DFT results

NbW$_{2}$Mo$_{3}$(010) slab (Cmmm), film thickness 14.2 Å by DFT (r2SCAN) -> surface energy σ 4.2 J/m²
LuSn$_{2}$ (Cmcm) by hybrid DFT (HSE06) -> N(E) within ~0.2 eV of E$_{F}$ 0.345 states/eV per atom